{"compound": "NiGeP₃", "space_group": "Cc", "method": "HISS", "computed E_gap [eV]": 0.00}
{"compound": "Ag₂HgGeS₃Se", "space_group": "Cm", "method": "HISS+SOC", "computed E_gap [eV]": 1.48}
{"compound": "Zr3Ti2N5", "space_group": "Immm", "method": "SOGGA", "computed E_gap [eV]": 0.00}
{"compound": "V₆W₅Mo", "space_group": "Immm", "method": "hybrid DFT (HSE06)", "computed E_gap [eV]": 0.00}
{"compound": "RuNiAl2", "space_group": "P4/mmm", "method": "r2SCAN-L", "computed E_gap [eV]": 0.00}
{"compound": "NbIrCuAl(110) slab", "space_group": "F4̄3m", "system": "4.3 Å slab", "method": "DFT-LDA", "computed E_gap [eV]": 0.00}
{"compound": "aluminum niobate", "space_group": "C2/c", "method": "hybrid DFT (HSE06)", "computed E_gap [eV]": 4.31}
{"compound": "HfNb₅C₄", "space_group": "C2/m", "method": "DFT (r2SCAN)", "computed E_gap [eV]": 0.00}
{"compound": "Ag₅Pd₃", "space_group": "C2/m", "method": "r2SCAN+D3(BJ)-ATM", "computed E_gap [eV]": 0.00}
{"compound": "TaMoSe₄", "space_group": "Pm", "system": "nanosheet, 3-layer", "method": "rVV10", "computed E_gap [eV]": 0.00}
{"compound": "MgSc2Pd4Sn", "space_group": "R-3m", "system": "(11-20) surface, 9.1 Å film", "method": "hybrid DFT (HSE06)", "computed E_gap [eV]": 0.00}
{"compound": "FeCo₅Ga₄", "space_group": "P4/mmm", "method": "DFT (PBEsol)", "computed E_gap [eV]": 0.00}